Computed values

DFT-r2SCAN gives Pu2Te4O11Cl2 (space group P-1, triclinic) a density of states effective mass for electrons of 11 mₑ, a N_C (300 K) of 9.5e+20 cm^-3, an energy distance to the next-lowest conduction band with the same spin orientation of 0.00 eV, an opposite-spin CB edge relative to the overall CB minimum of 0.97 eV, a m_h of 6.6 mₑ and a m*_DOS,h of 3.4 mₑ.